DFT-r2SCAN predicts that an Re atom occupying an Cu site in amorphous Cu50Ta50 (mean over sites) (remark: not checked against measurements; a learned potential made the glass; only 2 sites gave a value; sites were chosen for an easy hop of the host's atom) has a binding energy to a neighbouring Cu vacancy (positive if they attract) of 0.05 eV and a barrier to hop into a neighbouring Cu vacancy of 0.82 eV.